Simulation summary

## PbIn2Te4 (space group I422)
DFT (r2SCAN) results
harmonic mean of the directional hole effective masses: 0.555 m_e